Computed values

With r²SCAN+rVV10, we obtain for Y₃In₃ZrTe₈ [R3̄m] a phonon free energy at 50 K of 17 meV/atom, a phonon free energy at 100 K of 9 meV/atom, a phonon free energy at 200 K of -22 meV/atom, a phonon free energy at 298 K of -65 meV/atom, a phonon free energy at 600 K of -240 meV/atom and a phonon free energy at 1000 K of -533 meV/atom.